TaHCl + H⁺ + 2e⁻ channel in the electron ionization of gas-phase TaH2Cl / PBE0-D3(BJ)//ωB97X-D3(BJ) (remark: not checked against measurements; a ground state's spin is unsure) / thermochemical threshold energy at 0 K: 16.76 eV
Ni atom occupying an interfacial Si site in the NiSi2(111)/3C-SiC(111) coincidence structure (both slabs Si-terminated), substituting on the most open Si site, one antisite atom per 1.13 nm², matched at 9:13 surface cells, rotated by 13.9°, SiC strained by 2.9% and 2.9% / r²SCAN (remark: not checked against measurements; an idealized interface, with no sites tried inside the SiC) / segregation energy from a substitutional site in bulk NiSi2 (negative if bound): 1.96 eV
AlCl(AsH3) + Cl⁺ + 2e⁻ channel in the electron ionization of gas-phase AlCl2(AsH3) / PBE0-D3(BJ)//ωB97X-D3(BJ) (remark: not checked against measurements) / thermochemical threshold energy at 0 K: 16.43 eV
bare, unpassivated (-111) surface of the monoclinic polymorph of ZrO2, surface Zr atom (bonded to 6 O, and to N of the adsorbate; 0.8 Å below the adsorbate-free surface's top heavy atom; one of 2 alike) beside intact adsorbed Hf(NEtMe)4, coverage 0.75 per nm² / r2SCAN ΔSCF on r2SCAN+rVV10 geometries (remark: its lab check passed, but had no case like this; its calibration, in a metal, may not carry over; less sure for a transition metal in a compound) / core-level Zr 3d5/2 binding energy (from the vacuum level of the adsorbate-free surface, calibrated to one measured line): 186.43 eV